First-principles data

We ran r2SCAN on YPd₁₅Bi₄ (space group P4/mmm, tetragonal) and found that its imaginary dielectric function ε_2 (interband only) at 3 eV is 13 and its imaginary dielectric function ε_2 (interband only) at 5 eV is 8.1. When ScCoB₄ (space group Pbam, orthorhombic) is calculated with r2SCAN, the imaginary dielectric function ε_2 (interband only) at 0.5 eV is 47, the imaginary dielectric function ε_2 (interband only) at 0.75 eV is 33, the imaginary dielectric function ε_2 (interband only) at 1 eV is 29, the imaginary dielectric function ε_2 (interband only) at 1.25 eV is 19, the imaginary dielectric function ε_2 (interband only) at 1.5 eV is 15 and the imaginary dielectric function ε_2 (interband only) at 2 eV is 15. When MgGa₆Sn₂ (space group C2/m, monoclinic) is calculated with r2SCAN, the imaginary dielectric function ε_2 (interband only) at 3 eV is 8.2 and the imaginary dielectric function ε_2 (interband only) at 5 eV is 2.1. We ran r2SCAN on LaAl₃Ge₃ (space group R-3, rhombohedral) and found that its imaginary dielectric function ε_2 (interband only) at 3 eV is 22 and its imaginary dielectric function ε_2 (interband only) at 5 eV is 10. We ran r2SCAN on La3Au2Al7 (space group R-3m) and found that its imaginary dielectric function ε_2 (interband only) at 0.5 eV is 43, its imaginary dielectric function ε_2 (interband only) at 0.75 eV is 38, its imaginary dielectric function ε_2 (interband only) at 1 eV is 46, its imaginary dielectric function ε_2 (interband only) at 1.25 eV is 40, its imaginary dielectric function ε_2 (interband only) at 1.5 eV is 37 and its imaginary dielectric function ε_2 (interband only) at 2 eV is 30. When Ni6GaAl5 (space group Cmmm) is calculated with r2SCAN, the imaginary dielectric function ε_2 (interband only) at 3 eV is 12 and the imaginary dielectric function ε_2 (interband only) at 5 eV is 8.3. We ran r2SCAN on LaPd₄As₂ (space group P4₂/mnm, tetragonal) and found that its imaginary dielectric function ε_2 (interband only) at 3 eV is 10 and its imaginary dielectric function ε_2 (interband only) at 5 eV is 7.3. When Y₂Ga₂GeSi (space group Amm2, orthorhombic) is calculated with r2SCAN, the imaginary dielectric function ε_2 (interband only) at 0.5 eV is 43, the imaginary dielectric function ε_2 (interband only) at 0.75 eV is 45, the imaginary dielectric function ε_2 (interband only) at 1 eV is 31, the imaginary dielectric function ε_2 (interband only) at 1.25 eV is 25, the imaginary dielectric function ε_2 (interband only) at 1.5 eV is 26 and the imaginary dielectric function ε_2 (interband only) at 2 eV is 26. When Hf₂Pt₉Zn (space group P4/mmm, tetragonal) is calculated with r2SCAN, the imaginary dielectric function ε_2 (interband only) at 3 eV is 22 and the imaginary dielectric function ε_2 (interband only) at 5 eV is 11. We ran r2SCAN on EuAgSeF (space group P4/nmm, tetragonal) and found that its imaginary dielectric function ε_2 (interband only) at 3 eV is 1.9 and its imaginary dielectric function ε_2 (interband only) at 5 eV is 7.4. We ran r2SCAN on Sc₂FeAu (space group P4/mmm, tetragonal) and found that its imaginary dielectric function ε_2 (interband only) at 0.5 eV is 18, its imaginary dielectric function ε_2 (interband only) at 0.75 eV is 10, its imaginary dielectric function ε_2 (interband only) at 1 eV is 14, its imaginary dielectric function ε_2 (interband only) at 1.25 eV is 15, its imaginary dielectric function ε_2 (interband only) at 1.5 eV is 16 and its imaginary dielectric function ε_2 (interband only) at 2 eV is 13. When YZr₂Cu₆ (space group P6/mmm, hexagonal) is calculated with r2SCAN, the imaginary dielectric function ε_2 (interband only) at 0.5 eV is 88, the imaginary dielectric function ε_2 (interband only) at 0.75 eV is 64, the imaginary dielectric function ε_2 (interband only) at 1 eV is 47, the imaginary dielectric function ε_2 (interband only) at 1.25 eV is 41, the imaginary dielectric function ε_2 (interband only) at 1.5 eV is 30 and the imaginary dielectric function ε_2 (interband only) at 2 eV is 14. When NiIr₂ (space group Immm, orthorhombic) is calculated with r2SCAN, the imaginary dielectric function ε_2 (interband only) at 3 eV is 16 and the imaginary dielectric function ε_2 (interband only) at 5 eV is 6.7. When Sr2RhIr3Sn4 (space group P-4m2) is calculated with r2SCAN, the imaginary dielectric function ε_2 (interband only) at 0.5 eV is 73, the imaginary dielectric function ε_2 (interband only) at 0.75 eV is 53, the imaginary dielectric function ε_2 (interband only) at 1 eV is 38, the imaginary dielectric function ε_2 (interband only) at 1.25 eV is 31, the imaginary dielectric function ε_2 (interband only) at 1.5 eV is 23 and the imaginary dielectric function ε_2 (interband only) at 2 eV is 13. We ran r2SCAN on Mg₂Ir₃Ga₂ (space group R-3m, rhombohedral) and found that its imaginary dielectric function ε_2 (interband only) at 0.5 eV is 75, its imaginary dielectric function ε_2 (interband only) at 0.75 eV is 49, its imaginary dielectric function ε_2 (interband only) at 1 eV is 38, its imaginary dielectric function ε_2 (interband only) at 1.25 eV is 28, its imaginary dielectric function ε_2 (interband only) at 1.5 eV is 24 and its imaginary dielectric function ε_2 (interband only) at 2 eV is 18. When BaCu₂Sb₂ (space group C2/m, monoclinic) is calculated with r2SCAN, the imaginary dielectric function ε_2 (interband only) at 0.5 eV is 11, the imaginary dielectric function ε_2 (interband only) at 0.75 eV is 16, the imaginary dielectric function ε_2 (interband only) at 1 eV is 19, the imaginary dielectric function ε_2 (interband only) at 1.25 eV is 15, the imaginary dielectric function ε_2 (interband only) at 1.5 eV is 16 and the imaginary dielectric function ε_2 (interband only) at 2 eV is 13.